Calculated properties

According to r²SCAN, KHgIn3 (No. 107) has a width of the hyperbolic region of 0.00 eV and a ⟨ε2^inter⟩ (800–2500 nm) of 22.
According to r²SCAN, Zr6N5 (No. 12) has a width of the hyperbolic region of 0.00 eV and a ⟨ε2^inter⟩ (800–2500 nm) of 46.
At the r²SCAN level, SrAuGa (No. 194) shows an avg. Bader vol. (Sr) of 19.4 Å3, an avg. Bader vol. (Au) of 33.2 Å3 and an avg. Bader vol. (Ga) of 23.1 Å3.
According to r²SCAN, FeNi2 (No. 12) has an EFG Vzz (Fe) of -2.15 ×10²¹ V/m² and an EFG asymmetry (Fe) of 0.46.
According to r²SCAN, Cu4Sn7S16 (R3m) has a Cu–S nearest-neighbor distance of 2.22 Å and a Sn–S nearest-neighbor distance of 2.54 Å.
At the r²SCAN level, CoPaUS4 (No. 2) shows a U 5f electron count per atom (filled states) of 3.1, a barycentre of the filled part of the U 5f band referenced to the valence band edge Ev of -0.68 eV, a S 3p electron count per atom (filled states) of 4.4 and a barycentre of the filled part of the S 3p band referenced to the valence band edge Ev of -4.31 eV.
According to r²SCAN, Sc5HfPd4 (No. 123) has a mean atomic volume of 18.9 Å^3/atom.
At the r²SCAN level, C8H8N2 (No. 19) shows a r2SCAN gap without SOC of 3.15 eV.